First-principles data

bare Mo(110), C atom (bonded to 3 H and S) of intact adsorbed MeSH, coverage 0.89 per nm² by RPBE ΔSCF on r²SCAN+rVV10 geometries (remark: its lab check passed, but had no case like this; at best metastable, as a reacted form is lower) -> C 1s core-level binding energy (CLBE, Fermi-level reference, aligned to one measured peak) 285.06 eV
H_fcc/Ru(0001) at θ_H = 1, C atom (in C6H12; bonded to 3 H and C; one of 2 alike) of reacted 3-hexyne (turned into C6H11 (with H from the slab, on H and Ru)), adsorbed at an areal density of 0.99/nm² by r²SCAN ΔSCF on r²SCAN+rVV10 geometries (remark: its lab check passed, but had no case like this; other products may be lower) -> C 1s core-level binding energy (CLBE, Fermi-level reference, aligned to one measured peak) 284.28 eV
H-terminated Si(100)-(2×1) (one H per dimer atom), C atom (in C3H7O; bonded to H, O and 2 C) of reacted acetone (turned into C3H7O (with H from the slab, on Si)), adsorbed at an areal density of 0.85/nm² by HSE06 ΔSCF on r²SCAN+rVV10 geometries (remark: other products may be lower) -> carbon 1s ionisation energy referred to the adsorbate-free surface's vacuum level after calibration against a single measured line 290.99 eV
bare RuAl(110) surface, C atom (bonded to H, 2 C and Ru; C-C 1.42 to 1.43 Å, C-Ru 2.22 Å; one of 3 alike) of intact adsorbed Ru(EtCp)2, adsorbed at an areal density of 1.00/nm² by RPBE ΔSCF on r²SCAN+rVV10 geometries (remark: its lab check passed, but had no case like this; partly dissociated, with a bond stretched by over 18%; at best metastable, as a reacted form is lower; a charge-transfer final state, so the main line may lie higher) -> C 1s core-level binding energy (CLBE, Fermi-level reference, aligned to one measured peak) 284.83 eV